- Fe6 Ir2 Ni3 Ru1 in #65: SevenNet-l3i5 (machine-learned potential) (remark: doubtful: the cell and its end members may not have kept one structure) excess enthalpy over a mechanical mixture of P4/mmm RuFe2Ni and P4/mmm IrFe2Ni -15.98 meV/atom